Q: What does PBEsol give for the band of the bend of OH bonded to two Al (mixed with the Mo-F stretch of F bonded to Mo; the 4th highest in wavenumber of 4 such; one mode per cell) at the reacting site after the step O-H* + MoF6 → O-MoF5* + HF on α-Al2O3(0001) (hydroxylated, bridging OH: 15.3 nm⁻²) (simulation cell of 1.4 nm²) (remark: such values missed their lab check in r2SCAN+rVV10; the product may have lower forms; less sure, as it couples to atoms that were held)?
A: The harmonic wavenumber is 713 cm-1.

Q: What does optB86b-vdW on r²SCAN geometries give for Ag on Si's site in Pd2Si in P-62m (the lowest of the inequivalent sites, rich limits set by the pure elements or spontaneous vacancies, ignoring other compounds) (remark: not checked against measurements)?
A: The solution energy (Pd-rich, Ag from bulk Ag) is -0.06 eV and the solution energy (Si-rich, Ag from bulk Ag) is 1.96 eV.

Q: What does r2SCAN give for an O atom (bonded to 4 In; to 3 In without the defect; 3.08 Å from the defect) at an O vacancy holding one H (charge +1; as H on metal; the missing O was bonded to 3 In; nearest metals In at 2.1 Å, In at 2.2 Å, In at 2.9 Å, In at 3.7 Å and In at 3.7 Å) in a-In–Ga–Zn–O with cation ratio In:Ga:Zn = 4:1:1 (remark: such values missed their lab check; a learned potential made the glass)?
A: The quadrupole coupling C_Q of ¹⁷O is -2.36 MHz and the field-gradient asymmetry η is 0.66.

Task: estimate the PBEsol on r²SCAN geometries result for dissolved Li in HfB2 in P6/mmm (rich limits set by the pure elements or spontaneous vacancies, ignoring other compounds) (remark: the same calculation in r2SCAN missed its lab check; may not be converged with the cell's size; this route is in doubt).
Answer: equilibrium activation energy of diffusion by Hf vacancies, from its most stable site (Hf-rich) 10.69 eV and equilibrium activation energy of diffusion by Hf vacancies, from its most stable site (B-rich) 7.45 eV

Task: estimate the r²SCAN on r²SCAN+rVV10 geometries result for a C atom (bonded to 3 H and Si; one of 2 alike) of intact adsorbed SiMe2Cl2 on bare (100) face of TiN (surface concentration Γ = 0.86 nm⁻²) (remark: partly dissociated, with a bond stretched by over 18%; at best metastable, as a reacted form is lower).
Answer: Bader charge of C (ground state) -0.79 e, Bader charge of C (with the core hole, counting its charge) -1.45 e and adsorbate's gain of Bader electrons with the core hole (which overstates the charge transfer) 0.39

Q: What does DD-RSH-CAM give for a C interstitial (C_{i}) in t-Te (remark: an unsure finite-size correction; a lower state may be missing; spin-orbit coupling matters here, and is left out; a charge may not be stable; this method missed its lab check)?
A: The transition level below conduction band (+1/0) is 0.31 eV and the transition level below conduction band (0/-1) is 0.18 eV.

Task: estimate the r²SCAN+rVV10 result for WF6 adsorbate on zinc-blende ZnS(110) carrying one H2S per outermost Zn, a third of them dissociated (SH + H) (molecular adsorption, coverage 0.82 nm⁻²).
Answer: shortest nonbonded distance from adsorbate W to surface S 4.20 Å and largest change in W-F bond length on adsorption 0.017 Å

Q: What does harmonic transition-state theory on r²SCAN+rVV10//rev-vdW-DF2 give for Ti(CH3)Cl3* → Ti(CH3)Cl2* + Cl* on H-precovered, Al-terminated Al3Ti(110) (17.1 H/nm²) (A = 1.4 nm²) (remark: the same calculation in rev-vdW-DF2 missed its lab check on clean surfaces' barriers; the search may have missed a lower arrangement of the layer; may be too fast, as any rise to the separated fragments isn't counted)?
A: The log10 of the forward rate constant in s⁻¹ (200 °C) is 10.5, the log10 of the forward rate constant in s⁻¹ (300 °C) is 10.8 and the log10 of the forward rate constant in s⁻¹ (400 °C) is 11.0.

Q: What does rev-vdW-DF2 give for the reaction MoP(PF3)* → Mo(PF3)* + P* on Mo/N-terminated β-Mo2N(001) (remark: this method puts whole depositions too far uphill)?
A: The reaction energy (each species adsorbed separately) is 0.15 eV.

Q: What does r²SCAN+rVV10 give for α-quartz SiO2(10-10) with 7.6 vicinal silanols per nm², after replacing 0.8 OH per nm² by F (1.31 nm² cell) (remark: from a provisional projection)?
A: The mean F-Si ICOHP (added F bonded to 1 Si) is -8.73 eV and the mean F-Si bond order ICOBI (added F bonded to 1 Si) is 0.63.

Q: What does HSE06 on r²SCAN geometries give for an In atom (bonded to 6 O at 2.05 to 2.26 Å) in a-In–Ga–Zn–O with cation ratio In:Ga:Zn = 1:1:2 (defect-free quenched configuration #7) (remark: such values missed their lab check, which had only other elements; a learned potential made the glass)?
A: The quadrupole coupling C_Q of ¹¹⁵In is 198 MHz.

Task: estimate the HSE06 on r²SCAN geometries result for an In atom (bonded to 5 O at 2.09 to 2.35 Å) in amorphous In-Zn oxide (In:Zn = 1:1) (defect-free, quenched sample 6) (remark: such values missed their lab check, which had only other elements; a learned potential made the glass).
Answer: quadrupole coupling C_Q of ¹¹⁵In -137 MHz

Q: What does optB86b-vdW on r²SCAN geometries give for Ir migration by the vacancy mechanism in CoSi2 in Fm-3m (starting from Ir on Si's site and a vacancy of Si, whose lowest pair has Ir moved to Co's site, rich limits set by the pure elements or spontaneous vacancies, ignoring other compounds) (remark: the same calculation in r2SCAN missed its lab check; an upper bound; a lower path may be missing; diffusion in real samples may be far faster)?
A: The activation energy of diffusion with equilibrium vacancies (Co-rich) is 3.11 eV and the activation energy of diffusion with equilibrium vacancies (Si-rich) is 3.78 eV.

Task: estimate the r²SCAN on HSE06 geometries result for the Li-Ti pair (Li_{Ga}–Ti_{Ga}) in beta-Ga2O3 in C2/m (charge +1, spin 1, on the Ga site with 4 O at a mean 1.84 Å and the Ga site with 6 O at a mean 2.00 Å, about C1 symmetry, nucleus: Ga with 4 O at 1.82 to 1.89 Å, 1.89 Å from the atom with the most spin) (remark: the isotropic part lacks core polarization; in a test radical the isotropic part was over 25% off the all-electron value).
Answer: isotropic ⁶⁹Ga hyperfine coupling a -40.2 MHz and axial ⁶⁹Ga hyperfine coupling b (A∥ = a + 2b) 0.69 MHz

Q: What does transition-state theory on r²SCAN+rVV10 give for a single Co adatom on Al(111) with Si in a quarter of its top layer (remark: not checked against measurements; the adatom is metastable, as it's lower once it enters or rearranges the surface; it's partly embedded in the top layer; the added element's arrangement is assumed; the prefactor is assumed, and may be tenfold off; only a scale, as the barrier is under 3 kT)?
A: The rate per path of exchange with a surface atom (25 °C) is 1.4e+12 s⁻¹, the rate per path of exchange with a surface atom (100 °C) is 2.4e+12 s⁻¹, the rate per path of exchange with a surface atom (250 °C) is 4.7e+12 s⁻¹ and the rate per path of exchange with a surface atom (400 °C) is 7.3e+12 s⁻¹.

Task: estimate the transition-state theory with Eckart tunneling on r²SCAN-D4//ωB97X-D3(BJ) result for the vapor-phase silylation Pt(CH3)2(1,5-cod) + Si2Cl6 → Pt(SiCl3)(CH3)(1,5-cod) + SiCl3CH3 (cod: 1,5-cyclooctadiene) (remark: not checked against measurements; part of the path wasn't followed, so the barrier may be higher).
Answer: log10 of the rate constant in cm³ molecule⁻¹ s⁻¹ (100 °C, high-pressure limit) -35.6, log10 of the rate constant in cm³ molecule⁻¹ s⁻¹ (200 °C, high-pressure limit) -31.6, log10 of the rate constant in cm³ molecule⁻¹ s⁻¹ (300 °C, high-pressure limit) -29.0 and log10 of the rate constant in cm³ molecule⁻¹ s⁻¹ (400 °C, high-pressure limit) -27.1

Task: estimate the r2SCAN result for substitutional In on the W site in amorphous Ta40W35Si25 (average over sites) (remark: a learned potential made the glass).
Answer: Bader charge of In -0.09 e, Bader volume of In 17.1 Å³, magnetic moment of In 0 μB and distance from In to its nearest atom 2.58 Å

Task: estimate the optB86b-vdW on r²SCAN geometries result for Be diffusion via vacancies in Ti2AlN in P63/mmc (replacing aluminum, with an aluminum-site vacancy as its partner) (remark: not checked against measurements).
Answer: solute-vacancy binding energy (positive if they attract) -0.04 eV

Task: estimate the DD-PBE0 on HSE06 geometries result for the N-N pair (N_{O}–N_{O}) in cubic Y2O3 (charge -1, spin 1/2, about C2 symmetry, nucleus: Y with 5 O at 2.25 to 2.35 Å and 1 N at 2.35 Å, 2.35 Å from the atom with the most spin, mean of 2 alike) (remark: this charge is never the stable one).
Answer: net spin on the atom (in its Voronoi cell) 0.027 electrons

Q: What does r2SCAN give for the N-Ti pair (N_{O}–Ti_{Mg}) in MgO (most stable configuration of each charge state) (remark: the supercell may bias an open shell's anisotropy; not checked against measurements)?
A: The lowest principal value of the elastic dipole (positive if it expands the crystal) (charge 0) is 2.9 eV, the middle principal value of the elastic dipole (positive if it expands the crystal) (charge 0) is 4.9 eV and the highest principal value of the elastic dipole (positive if it expands the crystal) (charge 0) is 4.9 eV.

Q: What does r²SCAN molecular dynamics give for the recoil ejection of F from the surface of copper (111) (clean starting surface, added fluorine coverage 9.1 nm⁻²) (one trajectory with 4.12 eV imparted along the outward normal to the topmost atom, F, held to the surface by 3 F-Cu bonds, 0.66 nm² surface cell at 0 K)?
A: The gain in potential energy (at 8.55 fs) is 0.90 eV, the gain in potential energy (at 19.05 fs) is 2.17 eV, the gain in potential energy (at 33.12 fs) is 2.96 eV, the gain in potential energy (at 47.94 fs) is 3.25 eV and the gain in potential energy (at 67.54 fs) is 3.46 eV.

Q: What does DD-r²SCAN give for the Mg-vacancy pair (Mg_{Hf}–Vac_{O}) in monoclinic HfO2 (at the O site with 3 Hf neighbors (average distance 2.08 Å), spin moment 1 μB in the +1 charge state and 0 μB in the 0 charge state) (remark: one charge is never the lowest (negative U); the host also self-traps holes; such values missed their lab check)?
A: The vertical photoionization energy (hole release from charge +1) is 2.83 eV.

Task: estimate the r2SCAN result for La on Zr's site in ZrSiO4 in I41/amd.
Answer: distance from the La atom to its nearest neighbour, O (charge 0) 2.29 Å and displacement of the La atom from the lattice site (charge 0) 0.03 Å

Q: What does ωB97X-D3(BJ) give for the reactant complex (RC) for the ligand-exchange reaction Ta(CH3O)5 + Zn(C2H5)2 → Ta(C2H5)(CH3O)4 + Zn(C2H5)(CH3O) in the gas phase (singlet state)?
A: The Ta-O distance (bond that the reaction breaks) is 1.91 Å, the Ta-O Mayer bond order (bond that the reaction breaks) is 0.96, the Zn-C distance (bond that the reaction breaks) is 1.98 Å, the Zn-C Mayer bond order (bond that the reaction breaks) is 0.97, the Ta-C distance (bond that the reaction forms) is 3.92 Å and the Ta-C Mayer bond order (bond that the reaction forms) is 0.02.